Computed values

Compound, Case, Method, Remark, Energy of the segregated solute minus that of the solute on a substitutional site in bulk Mo [eV]
Nb at the [11̄0] Σ19 (116) symmetric tilt grain boundary in bcc Mo, "solute on the Mo site 0.9 Å away from the interface plane, boundary area of 0.61 nm² per solute atom", r2SCAN meta-GGA, this method missed its lab check, -0.16